First-principles data

[GGA-PBE] lead (100) surface (Fm-3m, cubic): surface energy per unit area = 0.3 J m-2; vs experiment: Pb (fcc, Fm-3m): mean surface energy = 0.61 J/m² (value for 0 K)
[r2SCAN+rVV10] Lu2Ir2Bi (001) surface (I4/mmm, tetragonal), alternative termination: surface energy per unit area = 1.3 J m-2
[GGA-PBE] Lu5In3 (0001) surface (P63/mcm, hexagonal), alternative termination: surface energy per unit area = 1.0 J m-2
[r²SCAN] WOsB4 (11-20) surface (P-6m2, hexagonal): surface energy per unit area = 3.3 J m-2